First-principles data

PET-OMAD-S (machine-learned potential) run on zinc monosulfide in P63/mmc finished: ΔE relative to P63mc (form 1) = 292.4 meV/atom
LDA run on moissanite-6H (carborundum), initial symmetry P63mc, configuration 2 (remark: doubtful: it includes the strain energy of another functional's geometry) finished: ΔE relative to P63mc (form 1) = -0.23 meV/atom